Task: estimate the DFT (r2SCAN) result for the (101) surface of Cu<sub>4</sub>Mg<sub>5</sub>Zn (P4/mmm) (9.2 Å thick film).
Answer: mean distance to the nearest neighbour 2.671 Å, distance between the film's outermost nuclei 8.737 Å and shortest distance between two atoms 2.541 Å